r²SCAN gives an As dangling bond (backed by one As, one Ga and one In) with added OH near the interface of Al2O3 on As-terminated In0.5Ga0.5As(001) (In0.5Ga0.5As side of interface 2 with Al2O3 (lower In0.5Ga0.5As(001) face, As-terminated), distance 1.3 Å) (remark: one site in one model; one charge is only metastable; a lower structure may be missing; the passivant doesn't stay bonded at the defect; the defect moves or rebonds away from this site; its depth differs with its charge; the same calculation in HSE06 missed its lab check) a transition level above valence band of In0.5Ga0.5As (-1/-2) of -0.44 eV.